crystal & system & theory & remark & BE (positive if bound) vs. 2 separate interstitial H 4.5 Å into a-Al2O3, E_F set at the a-InGaZn4O7 VBM [eV] & binding energy (positive if bound) relative to 2 separate atoms of interstitial H 4.5 Å into the amorphous Al2O3, Fermi level at mid-gap of amorphous InGaZn4O7 [eV] & E_b (positive = bound) vs. 2 isolated interstitial H atoms 4.5 Å into a-Al2O3, E_F at the CBM of a-InGaZn4O7 [eV] \\
\hline
near-interfacial V_O defect containing 2 added H atoms, a-Al2O3 on a-InGaZn4O7 & 0.4 Å into the amorphous Al2O3 from interface 2 & r2SCAN & one site in one model; a nearby site is lower; a lower state of another sort isn't counted; includes a wider rearrangement of the stack; an unsure charge correction; a lower structure may be missing; the passivant doesn't stay bonded at the defect; not checked against measurements & -1.63 & -1.63 & -1.63 \\